Simulation summary

With r2SCAN and r2SCAN+rVV10, we obtain for Sr6TeSe2S3 in C2/m a static dielectric constant ε0 of 11.

With DFT (r2SCAN), we obtain for rhodium diarsenide in P2_1/c (temperature: 600 K) a third-order force as a percentage of the second-order force for classical thermal displacements of 18, a percent of heat-carrying phonon scattering due to four-phonon processes of 8 and a coherence contribution to lattice thermal conductivity in percent of 1.

With r2SCAN+rVV10, we obtain for gallium(III) sulfide in I4_1md (temperature: 300 K) an upper cut-off frequency enclosing 50% of the integrated spectral thermal conductivity κ(ω) for 100 nm grains of 52 cm^-1 and an upper cut-off frequency enclosing 90% of the integrated spectral thermal conductivity κ(ω) for 100 nm grains of 174 cm^-1.

With r2SCAN+SOC, we obtain for conduction electrons in aluminum iodate in P6_3 a Seebeck coefficient at 600 K and a carrier concentration of 1e+18 cm⁻³ of -676 uV/K, a Seebeck coefficient at 600 K and a carrier concentration of 1e+19 cm⁻³ of -478 uV/K, a Seebeck coefficient at 600 K and a carrier concentration of 1e+20 cm⁻³ of -286 uV/K and a Seebeck coefficient at 600 K and a carrier concentration of 1e+21 cm⁻³ of -116 uV/K.

Calculations on Nb3Rh in Pm-3n (at 600 K) with DFT (r2SCAN) yield a median free path ℓ of the phonons that carry heat of 26 nm, a thermal-conductivity-weighted median phonon group velocity of 2.4 km s⁻¹ and a median phonon scattering time for heat-carrying modes of 12 ps.

Calculations on α-MnAs in P63/mmc with DFT (r2SCAN) yield a maximum phonon frequency of 269 cm^-1, a DOS-weighted average phonon frequency ωav of 162 cm^-1, a Debye temperature θD from the average phonon frequency of 311 K, a maximum phonon gap width Δω_max of 0 cm^-1, a vibrational zero-point energy of 30.1 meV atom⁻¹ and a heat capacity per unit mass at constant volume and 298 K of 0.363 J/(g K).

Calculations on AsP3 in Cm (temperature: 600 K) with r2SCAN+rVV10 yield a median group velocity of heat-carrying phonons along the direction of highest thermal conductivity of 2.7 km s⁻¹ and a κ-weighted median phonon lifetime for transport along the most conductive direction of 8.4 ps.

Calculations on potassium hexafluoroniobate in P4_2/mcm with DFT (r2SCAN) (remark: has imaginary modes) yield a maximum polar LO phonon wavenumber of 696 cm^-1.